GGA-PBE predicts that SrCaFe₂O₆ (No. 123) has a density of states within about 0.2 eV of the Fermi level of 0.212 states/eV per atom, a spin polarisation near the Fermi level of -28.75 % and a largest spin moment on one atom of 2.700 μB. GGA-PBEsol predicts that ordered Sn₀.₅Ge₀.₅C₆ (No. 160) has a formation energy of 0.84 eV/atom. r²SCAN predicts that Mg₂VFe₃O₈ (No. 12) has a largest spin moment on one atom of 4.110 μB. PBEsol+U gives HfTiZr₂O₈ (No. 121) (+0.75% biaxial strain in the (001) plane) a volume of 11.0 Å³/atom. GGA-PBEsol predicts that CrNbN₂ (No. 166) has a lattice constant a of 3.036 Å, a lattice constant c of 14.18 Å, a density of 7.609 g/cm³ and a mean distance to the nearest neighbour of 2.085 Å. GGA-PBEsol predicts that 2H-Si₀.₅Ge₀.₅ (-1.2% uniaxial strain along [11-20]) has a volume of 21.0 Å³/atom. GGA-PBEsol predicts that InGaPSb (No. 25) (-1.2% biaxial strain in the (100) plane) has a theoretical band gap of 0.00 eV. GGA-PBE gives MnZrO₃ (No. 148) a formation energy of -2.57 eV/atom. LAK gives Si₂GeO₆ (No. 21) (remark: doubtful: it includes the strain energy of another functional's geometry) a formation energy of -2.64 eV/atom. GGA-PBE predicts that Ag₃Sb (No. 59) (+2% biaxial strain in the (010) plane) has a density of states within about 0.2 eV of the Fermi level of 0.248 states/eV per atom, an energy relative to the unstrained cell of 4.613 meV/atom and a mean in-plane stress, positive in tension of 1.880 GPa. GGA-PBE gives CuAu-ordered In₀.₅Ga₀.₅Sb (-1% biaxial strain in the (001) plane) a volume of 33.3 Å³/atom. GGA-PBE gives TaNbAsP (No. 7) a formation energy of -0.79 eV/atom.